{"compound": "amorphous oxide of In and Zn in the atomic ratio 1:3", "system": "O atom (bonded to 4 Zn at 1.90 to 2.05 Å), defect-free, quenched sample 7", "method": "HSE06 on r2SCAN geometries", "remark": "such values missed their lab check; a learned potential made the glass", "quadrupole coupling C_Q of ¹⁷O [MHz]": 1.61}
{"compound": "amorphous mixed oxide of indium, gallium and zinc in the atomic proportions 1:3:6", "system": "O atom (bonded to 1 In, 1 Ga and 2 Zn; 2.56 Å from the defect) at an O vacancy with one H 2.9 Å away (charge -1; as H on metal; the missing O was bonded to 1 Ga and 2 Zn; the metals nearest to the vacant site are Ga at 1.5 Å, Zn at 1.7 Å, Zn at 1.8 Å, Zn at 2.7 Å and Ga at 3.3 Å)", "method": "LAK on r2SCAN geometries", "remark": "such values missed their lab check; a learned potential made the glass; metals trap two of the electrons, and in HSE06 such forms are almost never as stable as charge +1", "quadrupole coupling C_Q of ¹⁷O [MHz]": -2.45}
{"compound": "amorphous mixed oxide of indium, gallium and zinc in the atomic proportions 1:2:1", "system": "O atom (bonded to 1 In, 1 Ga and 1 Zn; 3.09 Å from the defect) at an O vacancy with one H 2.4 Å away (charge -1; as H on metal; the missing O was bonded to 3 Ga; the metals nearest to the vacant site are Ga at 1.4 Å, Zn at 2.0 Å, Ga at 2.3 Å, Zn at 3.0 Å and Ga at 3.2 Å)", "method": "DFT-r2SCAN", "remark": "such values missed their lab check; a learned potential made the glass; metals trap two of the electrons, and in HSE06 such forms are almost never as stable as charge +1", "quadrupole coupling C_Q of ¹⁷O [MHz]": 4.47, "field-gradient asymmetry η": 0.71}
{"compound": "amorphous mixed oxide of indium, gallium and zinc in the atomic proportions 1:4:1", "system": "O atom (bonded to 3 In and 1 Ga; 3.62 Å from the defect) at an O vacancy (charge 0; the missing O was bonded to 1 In, 2 Ga and 1 Zn; nearest metals Ga at 1.5 Å, Zn at 1.8 Å, In at 2.3 Å, Ga at 2.8 Å and Zn at 3.1 Å)", "method": "DFT-r2SCAN", "remark": "such values missed their lab check; a learned potential made the glass", "quadrupole coupling C_Q of ¹⁷O [MHz]": 3.42, "field-gradient asymmetry η": 0.71}
{"compound": "amorphous oxide of Ga and Zn in the atomic ratio 1:1", "system": "O atom (bonded to 2 Ga and 2 Zn; 3.02 Å from the defect) at an O vacancy holding two H (charge 0; as two H on metals; the missing O was bonded to 2 Ga and 1 Zn; nearest metals Ga at 1.8 Å, Ga at 1.9 Å, Zn at 2.4 Å, Zn at 2.6 Å and Ga at 3.4 Å)", "method": "DFT-r2SCAN", "remark": "such values missed their lab check; a learned potential made the glass; includes a lasting rearrangement of the glass", "quadrupole coupling C_Q of ¹⁷O [MHz]": -1.84, "field-gradient asymmetry η": 0.40}
{"compound": "amorphous InGaZnO₄ (a-InGaZnO₄)", "system": "O atom (bonded to 2 In, 1 Ga and 1 Zn; 2.52 Å from the defect) at an O vacancy holding one H (charge -1; as H on metal; the missing O was bonded to 1 In, 2 Ga and 1 Zn; nearest metals Ga at 1.5 Å, Zn at 1.7 Å, In at 2.4 Å, Ga at 2.5 Å and Ga at 2.9 Å)", "method": "LAK on r2SCAN geometries", "remark": "such values missed their lab check; a learned potential made the glass; it may ionize in a larger cell; metals trap two of the electrons, and in HSE06 such forms are almost never as stable as charge +1; the sign means little, as η is near 1", "quadrupole coupling C_Q of ¹⁷O [MHz]": -3.80}
{"compound": "amorphous oxide of In and Ga in the atomic ratio 2:1", "system": "O atom (bonded to 3 In at 2.06 to 2.28 Å), defect-free, quenched sample 3", "method": "DFT-r2SCAN", "remark": "such values missed their lab check; a learned potential made the glass", "quadrupole coupling C_Q of ¹⁷O [MHz]": 6.38, "field-gradient asymmetry η": 0.32}
{"compound": "amorphous mixed oxide of indium, gallium and zinc in the atomic proportions 1:3:2", "system": "O atom (bonded to 2 Ga and 1 Zn; 3.99 Å from the defect) at an O vacancy with one H 3.6 Å away (charge -1; as H on metal; the missing O was bonded to 1 Ga and 3 Zn; the metals nearest to the vacant site are Zn at 1.2 Å, Ga at 1.6 Å, Zn at 2.4 Å, Ga at 3.0 Å and Ga at 3.5 Å)", "method": "LAK on r2SCAN geometries", "remark": "such values missed their lab check; a learned potential made the glass; metals trap two of the electrons, and in HSE06 such forms are almost never as stable as charge +1", "quadrupole coupling C_Q of ¹⁷O [MHz]": 4.00}
{"compound": "amorphous oxide of In and Zn in the atomic ratio 1:2", "system": "O atom (bonded to 1 In and 3 Zn at 1.96 to 2.20 Å), defect-free, quenched sample 4", "method": "HSE06 on r2SCAN geometries", "remark": "such values missed their lab check; a learned potential made the glass", "quadrupole coupling C_Q of ¹⁷O [MHz]": -2.46}
{"compound": "amorphous In₂O₃ (a-In₂O₃)", "system": "O atom (bonded to 4 In at 2.16 to 2.26 Å), defect-free, quenched sample 6", "method": "HSE06 on r2SCAN geometries", "remark": "such values missed their lab check; a learned potential made the glass", "quadrupole coupling C_Q of ¹⁷O [MHz]": 0.98}
{"compound": "amorphous oxide of In and Ga in the atomic ratio 1:5", "system": "O atom (bonded to 3 In and 1 Ga at 1.85 to 2.26 Å), defect-free, quenched sample 3", "method": "HSE06 on r2SCAN geometries", "remark": "such values missed their lab check; a learned potential made the glass", "quadrupole coupling C_Q of ¹⁷O [MHz]": -1.80}
{"compound": "amorphous mixed oxide of indium, gallium and zinc in the atomic proportions 2:3:1", "system": "O atom (bonded to 2 Ga and 1 Zn; 2.95 Å from the defect) at interstitial H (charge -1; as H on metal; nearest metals Ga at 1.6 Å, Ga at 2.3 Å, Ga at 2.5 Å, Ga at 2.7 Å and Ga at 3.0 Å)", "method": "DFT-r2SCAN", "remark": "such values missed their lab check; a learned potential made the glass; usually not the lowest form at this charge", "quadrupole coupling C_Q of ¹⁷O [MHz]": 3.28, "field-gradient asymmetry η": 0.47}
{"compound": "amorphous oxide of In and Ga in the atomic ratio 3:1", "system": "O atom (bonded to 2 In and 1 Ga at 1.85 to 2.13 Å) (the higher in coupling of 2 such), defect-free, quenched sample 6", "method": "HSE06 on r2SCAN geometries", "remark": "such values missed their lab check; a learned potential made the glass", "quadrupole coupling C_Q of ¹⁷O [MHz]": 5.50}
{"compound": "amorphous In-Ga oxide (In:Ga = 1:2)", "system": "O atom (bonded to 1 In and 3 Ga; 2.88 Å from the defect) at an O vacancy (charge 0; the missing O was bonded to 2 In and 1 Ga; nearest metals In at 1.6 Å, Ga at 1.8 Å, In at 2.7 Å, Ga at 3.0 Å and Ga at 3.3 Å)", "method": "DFT-r2SCAN", "remark": "such values missed their lab check; a learned potential made the glass", "quadrupole coupling C_Q of ¹⁷O [MHz]": 2.31, "field-gradient asymmetry η": 0.66}
{"compound": "amorphous oxide of Ga and Zn in the atomic ratio 5:1", "system": "O atom (bonded to 2 Ga and 1 Zn; 3.67 Å from the defect) at an O vacancy (charge +2; the missing O was bonded to 4 Ga; nearest metals Ga at 2.0 Å, Ga at 2.1 Å, Ga at 2.3 Å, Ga at 2.4 Å and Ga at 3.6 Å)", "method": "HSE06 on r2SCAN geometries", "remark": "such values missed their lab check; a learned potential made the glass", "quadrupole coupling C_Q of ¹⁷O [MHz]": 5.71}
{"compound": "amorphous mixed oxide of indium, gallium and zinc in the atomic proportions 2:1:3", "system": "O atom (bonded to 2 In and 2 Zn; 3.29 Å from the defect) at an O vacancy (charge +2; the missing O was bonded to 2 In and 2 Zn; nearest metals Zn at 1.8 Å, In at 2.6 Å, Zn at 2.6 Å, In at 2.7 Å and In at 3.4 Å)", "method": "LAK on r2SCAN geometries", "remark": "such values missed their lab check; a learned potential made the glass; includes a lasting rearrangement of the glass", "quadrupole coupling C_Q of ¹⁷O [MHz]": -1.92}
{"compound": "amorphous oxide of In and Zn in the atomic ratio 2:1", "system": "O atom (bonded to 4 In; 2.65 Å from the defect) at interstitial H (charge -1; as H on metal; nearest metals In at 1.7 Å, Zn at 1.8 Å, In at 2.1 Å, In at 3.3 Å and In at 3.4 Å)", "method": "DFT-r2SCAN", "remark": "such values missed their lab check; a learned potential made the glass; usually not the lowest form at this charge", "quadrupole coupling C_Q of ¹⁷O [MHz]": -2.11, "field-gradient asymmetry η": 0.87}
{"compound": "amorphous In-Ga-Zn oxide (In:Ga:Zn = 4:1:1)", "system": "O atom (bonded to 2 In and 2 Zn at 2.07 to 2.15 Å), defect-free, quenched sample 7", "method": "DFT-r2SCAN", "remark": "such values missed their lab check; a learned potential made the glass", "quadrupole coupling C_Q of ¹⁷O [MHz]": -1.98, "field-gradient asymmetry η": 0.49}
{"compound": "amorphous In-Ga-Zn oxide (In:Ga:Zn = 1:1:2)", "system": "O atom (bonded to 1 Ga and 2 Zn; to 1 In, 1 Ga and 2 Zn without the defect; 3.10 Å from the defect) at two interstitial H from a split H2 (charge 0; as one H on metal and a hydroxyl; the metals nearest to either H are Zn at 1.6 Å, Zn at 2.5 Å, In at 2.6 Å, In at 2.6 Å and In at 2.8 Å)", "method": "DFT-r2SCAN", "remark": "such values missed their lab check; a learned potential made the glass", "quadrupole coupling C_Q of ¹⁷O [MHz]": 2.63, "field-gradient asymmetry η": 0.80}
{"compound": "amorphous mixed oxide of indium, gallium and zinc in the atomic proportions 3:2:1", "system": "O atom (bonded to 2 In and 2 Zn; 2.65 Å from the defect) at an O vacancy (charge +2; the missing O was bonded to 3 In and 1 Zn; nearest metals In at 2.3 Å, In at 2.3 Å, Zn at 2.5 Å, In at 2.5 Å and Ga at 3.4 Å)", "method": "DFT-r2SCAN", "remark": "such values missed their lab check; a learned potential made the glass; includes a lasting rearrangement of the glass", "quadrupole coupling C_Q of ¹⁷O [MHz]": -2.07, "field-gradient asymmetry η": 0.67}
{"compound": "amorphous oxide of Ga and Zn in the atomic ratio 1:5", "system": "O atom (bonded to 1 Ga and 3 Zn; 2.91 Å from the defect) at an O vacancy with one H 2.6 Å away (charge -1; as H on metal; the missing O was bonded to 1 Ga and 2 Zn; the metals nearest to the vacant site are Zn at 1.4 Å, Zn at 1.5 Å, Zn at 1.8 Å, Ga at 2.5 Å and Zn at 2.9 Å)", "method": "DFT-r2SCAN", "remark": "such values missed their lab check; a learned potential made the glass; it may ionize in a larger cell; metals trap two of the electrons, and in HSE06 such forms are almost never as stable as charge +1", "quadrupole coupling C_Q of ¹⁷O [MHz]": 2.14, "field-gradient asymmetry η": 0.74}
{"compound": "amorphous mixed oxide of indium, gallium and zinc in the atomic proportions 5:1:6", "system": "O atom (bonded to 2 In and 1 Zn at 1.94 to 2.24 Å), defect-free, quenched sample 7", "method": "DFT-r2SCAN", "remark": "such values missed their lab check; a learned potential made the glass", "quadrupole coupling C_Q of ¹⁷O [MHz]": 3.15, "field-gradient asymmetry η": 0.28}
{"compound": "amorphous mixed oxide of indium, gallium and zinc in the atomic proportions 10:1:1", "system": "O atom (bonded to 3 In and 1 Zn; 3.45 Å from the defect) at an O vacancy (charge +2; the missing O was bonded to 2 In and 1 Zn; nearest metals Zn at 1.7 Å, In at 2.5 Å, In at 2.6 Å, In at 3.4 Å and In at 3.5 Å)", "method": "DFT-r2SCAN", "remark": "such values missed their lab check; a learned potential made the glass", "quadrupole coupling C_Q of ¹⁷O [MHz]": 1.80, "field-gradient asymmetry η": 0.65}
{"compound": "amorphous In-Ga-Zn oxide (In:Ga:Zn = 3:1:1)", "system": "O atom (bonded to 3 In and 1 Zn at 2.07 to 2.32 Å), defect-free, quenched sample 7", "method": "DFT-r2SCAN", "remark": "such values missed their lab check; a learned potential made the glass", "quadrupole coupling C_Q of ¹⁷O [MHz]": 2.40, "field-gradient asymmetry η": 0.43}